O-site N near the a-Al2O3/a-InGa3Zn2O8 interface, 1.1 Å into the amorphous InGa3Zn2O8 from interface 1, at a site bonded to 2 Ga + 1 In; DFT-HSE06 (remark: one site in one model; this method missed its lab check); isotropic 14N hyperfine splitting constant of the atom bearing the most spin density, in the +2 charge state: 32.3 MHz
ZrB2 [P6/mmm], Na_Zr defect, rich limits set by the pure elements or spontaneous vacancies, ignoring other compounds; DFT-r2SCAN (remark: not checked against measurements; may not be converged with the cell's size); solution energy of Na under Zr-rich conditions, relative to bulk Na: 4.12 eV; solution energy of Na under B-rich conditions, relative to bulk Na: 0.92 eV
In2O3 in non-crystalline form, reaction In-O + CH3OH → In-OCH3 + H-O of one molecule with one In-O bond, at one 2.16 Å bond picked as typical, with the attacked In bonded to 6 O, and the leaving O to 4 In at angles of 100°, 110° and 127° to the bond; PBE0-D3(BJ) on r²SCAN+rVV10 geometries (remark: a learned potential made the glass); calculated band gap at Γ of the host cell before the molecule is added: 2.91 eV
theta-Al2O3, H_i-Si_Al associate, charge +1, spin 1/2, on the Al site with 4 O at a mean 1.77 Å, about C1 symmetry, nucleus: Al with 6 O at 1.86 to 1.99 Å, 4.0 Å from the atom with the most spin; DFT-HSE06 (remark: this charge is never the stable one; the isotropic part lacks core polarization); ²⁷Al principal hyperfine constant A_ii (smallest in magnitude): 17.5 MHz; intermediate-magnitude principal value of the ²⁷Al hyperfine tensor: 17.6 MHz; aluminum-27 A-tensor principal value with the largest magnitude: 22.3 MHz